Q: What does rev-vdW-DF2 give for the reaction HCOOH* → CHOH* + O* on Mo(110) precovered with 3.6 PF3 per nm² (1.12 nm² cell)?
A: The O-C distance in the transition state (breaking bond) is 1.95 Å, the magnitude of the transition state's imaginary frequency (rigid slab) is 266 cm-1, the net Bader charge on the adsorbate in the transition state is -1.03 e and the zero-point correction to the forward barrier is -0.05 eV.